Crystal, System, Functional, Remark, Minimum Ge–Ge bond length [Å], Longest Ge–Ge bond length [Å], Ge(surface)-C(adsorbate) bond distance [Å]
bare Ge(100) in the p(2×2) buckled-dimer reconstruction, "surface Ge atom (bonded to 3 Ge, and to C of the adsorbate; 0.4 Å below the adsorbate-free surface's top heavy atom) beside the adsorbed product of the step InMe3 → InMe2* + Me*, adsorbed at a surface density of 0.78 × 10¹⁴ per cm²", r2SCAN+rVV10, the product may have lower forms, 2.46, 2.51, 1.97